- Mg0.938V0.062S in Fm-3m, random solid solution: r²SCAN E_f -1.6 eV per atom
- rhombohedral Sc3MoO6 in R-3: r2SCAN+U E_f -3.4 eV per atom
- monoclinic CuNbO3 in C2/m, O interstitial (O_i), in the growth that favours it most: r2SCAN with HSE06 band edges (remark: further charges may be stable) charge-state -1 formation energy (EF at the VB maximum) 2.00 eV, charge-state -2 formation energy (EF at the VB maximum) 3.00 eV
- w-BN in P63mc, N interstitial (N_i): r2SCAN with HSE06 band edges emission linewidth at 300 K for electron capture by the 0 charge state 0.74 eV
- monoclinic ordered GeTe0.75S0.25(10-1) surface in P2/c, top layer Ge4Te3S, then Ge4Te3S: r2SCAN+rVV10 change in distance of the outermost S atoms from the slab midplane on relaxation -0.22 angstrom
- monoclinic Ba2In2O5(20-1) surface in C2/c, top layer a half layer of In, then O and, on the other side, top layer a half layer of In, then BaO2: r²SCAN average surface energy 0.98 J/m^2, azimuthally averaged mean surface stress (tensile > 0) 0.8 N/m
- IrF5 in C2/c: r2SCAN+rVV10 net magnetization 0.0 μB per atom
- KNO3 in R3m, (11-20) surface, ending in O over KNO: r²SCAN surface energy γ 0.2 J/m^2
- monoclinic Ba2SrTeO6(20-1) surface in C2/m, top layer a half layer of Sr, then BaO2, from the bulk band edges: HSE06 electron affinity (EA) -1.3 eV
- YAM (Y4Al2O9), N substituting for O (N_O), site 4e at 0.11 0.74 0.54: r2SCAN with HSE06 band edges no. of unpaired electrons for defect charge +3 0.00, no. of unpaired electrons for defect charge +2 1, no. of unpaired electrons for defect charge +1 0.00, no. of unpaired electrons for defect charge 0 1, no. of unpaired electrons for defect charge -1 0.00
- triclinic Pb(AsF6)F(101) surface in P-1, top layer F, then a half layer of F, a half layer of F, AsF, F and F: r2SCAN+rVV10 surface energy γ 0.4 J/m^2
- pyrite-type GeN2 in Pa-3, N vacancy, in equilibrium with the phases into which the crystal would decompose: r2SCAN with HSE06 band edges charge-state -1 formation energy (EF at the VB maximum) 3.78 eV, charge-state -2 formation energy (EF at the VB maximum) 6.71 eV, charge-state -3 formation energy (EF at the VB maximum) 9.67 eV
- NbRuP in Pnma, (001) surface, ending in Ru over P: r²SCAN surface energy γ 2.5 J/m^2
- hexagonal RhB(0001) surface, top layer a half layer of B, then Rh: r²SCAN isotropic part of the surface stress tensor (positive for tension) 4.4 N/m
- ErMg2 in P63/mmc, (0001) surface, ending in half a plane of Mg over Er: r²SCAN vacuum work function 3.6 eV
- SiC, Pt migration by the interstitial mechanism, 3C, charge 0: HSE06 (remark: this method missed its lab check) activation energy for 3D migration 2.31 eV